Computed values

solid solution of silver in copper | DFT-r2SCAN | slope of SFE versus solute concentration: -0.428 mJ/m² per at.% | SFE of the solute-free matrix: 51.1 mJ/m² | solute-induced volume change ΔV per solute atom: 6.21 Å³
Im-3m Na(110) on P21/c Pd7Se2(10-1) | r2SCAN+rVV10 | interfacial work of separation: 1.73 J/m^2 | shortest interfacial contact distance: 2.70 Å | contact potential V_c: -2.14 eV
orthorhombic Nb3B4(001)/face-centered cubic Al(110) interface, fit 4 | r2SCAN+rVV10 | interfacial work of separation: 3.66 J/m^2 | shortest interfacial contact distance: 2.41 Å | contact potential V_c: 0.144 eV
Pm-3m Pd3Sn(100) on Pbca PdS2(001) | r2SCAN+rVV10 with HSE06 band edges (remark: this method failed a lab check: a barrier's change between two metals on one substrate) | electron Schottky barrier: 0.308 eV | hole Schottky barrier: 0.598 eV
Cmcm TiSi2(010) on P63mc ZnO(10-10) | r2SCAN+rVV10 with HSE06 band edges (remark: this method failed a lab check: a barrier's change between two metals on one substrate) | electron Schottky barrier: -0.242 eV | hole Schottky barrier: 2.76 eV
cubic SrTe(100)/rhombohedral Ba2NF(01-12) heterostructure, fit 2 | r2SCAN+rVV10 with HSE06 band edges | ΔE_v (SrTe relative to Ba2NF): -1.95 eV | ΔE_c (SrTe relative to Ba2NF): -1.59 eV
PbZr0.25Ti0.75O3/SrHf0.75Ti0.25O3 on SrHf0.75Ti0.25O3(001) | a dielectric-dependent hybrid + spin-orbit coupling | ΔE_v (PbZr0.25Ti0.75O3 relative to SrHf0.75Ti0.25O3): 1.24 eV | calculated E_g(PbZr0.25Ti0.75O3): 2.48 eV | calculated E_g(SrHf0.75Ti0.25O3): 4.86 eV
hexagonal MoC(10-10)/body-centered cubic W(110) interface, fit 3 | r2SCAN+rVV10 | interfacial work of separation: 6.11 J/m^2 | shortest interfacial contact distance: 2.00 Å | contact potential V_c: 0.628 eV
1L-WSi2N4/1L-MoTeSe | r2SCAN+rVV10 with HSE06 band edges | ΔE_c (WSi2N4 relative to MoTeSe): 1.19 eV
fcc Ni(111)/tetragonal VNi3(112) interface, fit 2 | r2SCAN+rVV10 | interfacial work of separation: 5.21 J/m^2 | shortest interfacial contact distance: 2.44 Å | contact potential V_c: -0.249 eV
tetragonal CsAuCl3(112)/cubic BaSnO3(110) interface | r2SCAN+rVV10 | interfacial work of separation: 0.726 J/m^2 | shortest interfacial contact distance: 2.02 Å | interface dipole: 0.136 eV
orthorhombic PtGe(011)/hexagonal BeO(10-10) stack | r2SCAN+rVV10 with HSE06 band edges (remark: this method failed a lab check: a barrier's change between two metals on one substrate) | electron Schottky barrier: 5.25 eV | hole Schottky barrier: 4.34 eV
orthorhombic InGaN2(010) [wurtzite (10-10)]/B1 CdO(100) interface | r2SCAN+rVV10 | interfacial work of separation: 1.46 J/m^2 | shortest interfacial contact distance: 2.20 Å | interface dipole: 1.09 eV
1L-BN/1L-HfS2 | r2SCAN+rVV10 with HSE06 band edges | ΔE_c (BN relative to HfS2): 3.84 eV
Ca6TiO8 (space group Fm-3m) | evGW0 from r2SCAN | smallest direct gap from eigenvalue self-consistent GW0: 6.59 eV
Fm-3m Ag(111) on Fm-3m CaF2(111) | r2SCAN+rVV10 (remark: this method failed a lab check: work of separation) | interfacial work of separation: 0.413 J/m^2
1L-MoSeTe/1L-PdS2 | r2SCAN+rVV10 with HSE06 band edges (remark: this method failed a lab check: barrier for holes) | ΔE_v (PdS2 relative to MoSeTe): -1.16 eV
cubic ScPd3(100)/cubic PbSe(100) stack | r2SCAN+rVV10 with HSE06 band edges (remark: this method failed a lab check: a barrier's change between two metals on one substrate) | hole Schottky barrier: 0.426 eV
cubic LuPd(110)/hexagonal MoN(10-10) interface | r2SCAN+rVV10 | interfacial work of separation: 3.03 J/m^2 | shortest interfacial contact distance: 2.09 Å | contact potential V_c: -0.871 eV
cubic ScSb(100)/trigonal BaMg2P2(10-11) stack | r2SCAN+rVV10 with HSE06 band edges (remark: this method failed a lab check: a barrier's change between two metals on one substrate) | electron Schottky barrier: 0.448 eV | hole Schottky barrier: 1.31 eV
B2 TiRu (space group Pm-3m), no spin | DFT-r2SCAN | theoretical density: 8.58 g/cm³ | cohesive energy of the solid: 6.33 eV atom⁻¹ | density of states at the Fermi energy: 0.226 per eV per atom
rhombohedral Ca2PI(10-11)/tetragonal Ga2AsP(100) [zincblende (110)] heterostructure | r2SCAN+rVV10 with HSE06 band edges | ΔE_v (Ca2PI relative to Ga2AsP): -0.399 eV | ΔE_c (Ca2PI relative to Ga2AsP): 0.166 eV
double perovskite Ba2ScTaO6 (space group Fm-3m) | DFT-r2SCAN | shear elastic modulus: 103 GPa | Young's modulus of elasticity: 255 GPa
hexagonal AgCoO2(10-10)/orthorhombic RuAs2(001) interface | r2SCAN+rVV10 | interfacial work of separation: 1.26 J/m^2 | shortest interfacial contact distance: 1.98 Å | interface dipole: 0.0313 eV